{"compound": "Ru2PdNiSiGe3", "space_group": "P1", "system": "P1-ordered, unlike-pair fraction 50%", "method": "hybrid DFT (HSE06)", "remark": "doubtful: it includes the strain energy of another functional's geometry", "E_f [eV/atom]": -0.49}